DFT results

Within HSE06 on r2SCAN geometries, an In atom (with a share of the trapped electrons; neighbours O at 2.18, 2.20, 2.22 and 2.25 Å; nearest metal In at 2.80 Å; 2.76 Å from the defect) at interstitial H (charge -1; as a hydroxyl; nearest metals Ga at 2.4 Å, In at 2.6 Å, In at 2.8 Å, Ga at 2.8 Å and In at 2.8 Å) in low-density amorphous InGaZnO<sub>4</sub> (5.53 g/cm³) (remark: such values missed their lab check, which had only other elements; a learned potential made the glass; the structure isn't a minimum in HSE06; metals trap two of the electrons, and in HSE06 such forms are almost never as stable as charge +1; includes a lasting rearrangement of the glass) is found to have a quadrupole coupling C_Q of ¹¹⁵In of -194 MHz and a field-gradient asymmetry η of 0.50.
Tetrakis(dimethylamido)hafnium adsorbed on a full inhibitor layer of benzotriazole (bound by benzotriazole + OH* → C6H4N3* + H2O; 2.1 per nm²) on a-SiO<sub>2</sub> with a surface OH coverage of 4.1 per nm² (1.45 nm² surface unit cell) was studied in r2SCAN+rVV10 (remark: not checked against measurements; one patch of a glass that a learned potential made; the slab has a lower form), where its molecular adsorption energy (negative if bound) equals -0.86 eV.